Task: estimate the PET-OMat-S+D3(BJ) (machine-learned potential) result for a neutral sulfur vacancy (site 3 of 3) in Mo₄S₃Se₄Te (Pm) (24-atom supercell, referenced to the pure elements).
Answer: formation energy 3.73 eV

Q: What does MACE-MPA-0 (machine-learned potential) give for thallium vanadium sulfide (Tl₃VS₄) (I4̄3m)?
A: The formation energy is -0.62 eV/atom.

Q: What does AM05 give for LaAu₂Si₂ (I4/mmm)?
A: The density of states within about 0.2 eV of the Fermi level is 0.285 states/eV per atom.

Q: What does DFT (r2SCAN) give for a neutral Ca vacancy in CaCl2 (Fm-3m) (24-atom cell) (remark: doubtful: the moment doesn't fit the electron count, so bands are partly filled on this k-mesh)?
A: The calculated widest gap near the Fermi level is 5.275 eV and the calculated gap between filled and empty levels is 0.000 eV.
In experiments on undoped CaCl2 (Pnnm), the band gap is 10.5 eV (single crystal, XPS and quantum yield).